Simulation summary

Within DFT-r2SCAN, Li3HfZr2Se6 [P-31m, trigonal] is found to have a density of states within about 0.4 eV of the Fermi level of 0.396 states/eV per atom, a highest zone-centre vibration of the computed cell of 317.7 cm⁻¹ and an energy of mixing from LiZrSe2 and LiHfSe2 in the P-3m1 structure of -1.946 meV/atom. Zn3Al [Pm-3m, cubic] was studied in DFT-PBEsol, where its density of states within about 0.4 eV of the Fermi level equals 0.283 states/eV per atom and its highest zone-centre vibration of the computed cell equals 263.0 cm⁻¹. Within DFT-PBEsol, Ta3NbNi2 [Fmm2, orthorhombic] is found to have a density of states within about 0.4 eV of the Fermi level of 0.947 states/eV per atom, a shear modulus (Hill average) of 83.35 GPa, a Young's modulus (Hill average) of 222.8 GPa, a highest zone-centre vibration of the computed cell of 339.7 cm⁻¹, an energy of mixing from Ta2Ni and Nb2Ni in the I4/mcm structure of 0.570 meV/atom and a Poisson's ratio (Hill average) of 0.337. Within rev-vdW-DF2, NbReMo2Se8 [Pmm2, orthorhombic] (biaxial ε∥ = +3%, (010) plane) is found to have a density of states within about 0.4 eV of the Fermi level of 0.440 states/eV per atom. HfPtNiZn [Imm2, orthorhombic] was studied in DFT (LDA), where its density of states within about 0.4 eV of the Fermi level equals 0.597 states/eV per atom. Sc2CoPt3Ag2 [Fmmm, orthorhombic] was studied in DFT-r2SCAN, where its density of states within about 0.4 eV of the Fermi level equals 0.307 states/eV per atom, its spin polarisation near the Fermi level equals -28.65 %, its highest zone-centre vibration of the computed cell equals 239.0 cm⁻¹ and its largest spin moment on one atom equals 1.567 μB. Co2NiIn3 [P4/mmm] was studied in DFT-r2SCAN, where its density of states within about 0.4 eV of the Fermi level equals 0.605 states/eV per atom, its spin polarisation near the Fermi level equals -34.83 %, its highest zone-centre vibration of the computed cell equals 212.7 cm⁻¹ and its largest spin moment on one atom equals 1.085 μB. Within SCAN, YCd [R-3m, rhombohedral] is found to have a density of states within about 0.4 eV of the Fermi level of 0.745 states/eV per atom. Ti4Cr4CN3 [I4mm, tetragonal] was studied in DFT-r2SCAN, where its density of states within about 0.4 eV of the Fermi level equals 0.504 states/eV per atom, its highest zone-centre vibration of the computed cell equals 665.6 cm⁻¹ and its energy of mixing from TiCrN and TiCrC in the P4/nmm structure equals -0.903 meV/atom. Hf6Al3C2N [C2/m, monoclinic] was studied in HISS, where its density of states within about 0.4 eV of the Fermi level equals 0.221 states/eV per atom and its energy of mixing from Hf2AlN and Hf2AlC in the R-3m structure equals -21.91 meV/atom. Within r²SCAN+D3(BJ)-ATM, BaPtAu4 [Cmmm, orthorhombic] is found to have a density of states within about 0.4 eV of the Fermi level of 0.283 states/eV per atom and an energy of mixing from BaPt5 and BaAu5 in the P6/mmm structure of -42.96 meV/atom. Within DFT (LDA), W2IrRh5 [Amm2, orthorhombic] is found to have a density of states within about 0.4 eV of the Fermi level of 0.697 states/eV per atom. Cu2VTeS3 [Cm, monoclinic] was studied in optB88-vdW, where its density of states within about 0.4 eV of the Fermi level equals 0.463 states/eV per atom. GaB2N2P [P3m1, trigonal] was studied in r²SCAN+D3(BJ), where its density of states within about 0.4 eV of the Fermi level equals 0.091 states/eV per atom. Zn4In3HgAl4 [I4mm, tetragonal] was studied in r²SCAN+D3(BJ) (remark: doubtful), where its density of states within about 0.4 eV of the Fermi level equals 0.293 states/eV per atom. Within DFT-r2SCAN, Sc4Zn3CdSn4 [Imm2, orthorhombic] is found to have a density of states within about 0.4 eV of the Fermi level of 0.404 states/eV per atom.